When the etch step (*O)4Si + H2O(g) → (*O)3Si(OH) + *OH (H2O breaking the Si-O back bond) on bare α-quartz SiO2(0001), closed by siloxane bridges (1.44 nm² cell) is calculated with HSE06-D3(BJ)//r2SCAN+rVV10 (remark: one edge is a state of the slab's back), the computed initial thin-slab band gap including surface states is 7.71 eV, the vacuum-referenced highest occupied eigenvalue of the slab prior to the step is -9.71 eV, the LUMO level of the slab before the etch step (E_vac = 0) is -2.01 eV and the computed band gap of the thin slab with adsorbed products, including surface states is 7.19 eV.

We ran HSE06-D3(BJ)//r2SCAN+rVV10 on the etch step (*N)2ZrF2 + HF(g) + H2O(g) → (*N)ZrF3 + *NH + H2O(g) (HF breaking the Zr-N back bond, with H2O as the proton's relay; once the site has reacted with 1 HF; Zr in place of the reacting Si atom; the site also has a dative bond to *NH; the site also has a dative bond to *NH2) on β-Si₃N₄(0001) surface with 6.0 NH₂ groups and 6.0 NH groups per nm² (1.50 nm² cell) and found that its computed initial thin-slab band gap including surface states is 4.49 eV, its vacuum-referenced highest occupied eigenvalue of the slab prior to the step is -5.35 eV and its LUMO level of the slab before the etch step (E_vac = 0) is -0.86 eV.

When the etch step (*Si)2(*SiBr)SiBr + HCl(g) → (*Si)2SiBrCl + *SiHBr (HCl breaking the Si-Si dimer bond) on Si(100)-(2×1), with one Br on each dimer atom (1.18 nm² cell) is calculated with r2SCAN+rVV10 (remark: its k-points omit Γ, so the gap may be too wide), the computed initial thin-slab band gap including surface states is 1.48 eV, the computed gap between the highest occupied and lowest unoccupied levels of the thin slab at the TS, including surface states is 1.52 eV and the computed band gap of the thin slab with adsorbed products, including surface states is 1.52 eV.